Calculated properties

When C (Fd-3m) is measured, the band gap is 5.5 eV (diamond, 298 K). GW (G0W0 from PBE) gives diamond (C) a calculated bandgap energy of 5.44 eV.
GGA-PBE gives a neutral Al vacancy in tetragonal CoAl in P4/mmm, No. 123 (-0.5% biaxial (001) strain, 32-atom supercell, Al-rich conditions) a defect formation energy of 3.09 eV.
GGA-PBEsol predicts that orthorhombic KNaTe(001) surface in Pnma, No. 62 (4.6 Å thick) has a surface formation energy of 0.25 J m-2.
LDA predicts that a (100) thin film of ScIn3Te4 (around 8 angstroms thick, outermost tellurium swapped out for sulfur) has a nearest-neighbor distance averaged over all atoms of 2.741 Å, a geometric thickness (center to center of the outermost atoms) of 6.521 Å and a nearest-neighbor distance between a substituted site and the rest of the film of 2.409 Å.